Calculated properties

trigonal ZrSnS4 (space group P-3m1, no. 164), Cl at the S position (ClS) (site 2 of 4), substituted fraction x = 1/24; PBE+D3(BJ); ΔE_sub: -0.13 eV
fluorite-type Al2Cu (space group Fm-3m), Zn substituting for Al, 1 in 16; DFT-PBEsol (remark: doubtful); ΔE_sub: 0.50 eV